* elementary step Mo((CH₃)₃CN)2(N(CH₃)₂)2(ads) → Mo((CH₃)₃CN)2(CH₃NCH₂)(N(CH₃)₂)(ads) + H(ads) on CH₃-precovered Mo(110) (5.7 CH₃ nm⁻²), cell cross-section 1.75 nm^2: harmonic transition-state theory on RPBE//rev-vdW-DF2 (remark: getting through the layer probably has a higher barrier; may be too fast, as any rise to the separated fragments isn't counted) log10 of the reactive sticking coefficient at 300 °C, neglecting site blocking by the layer -60.3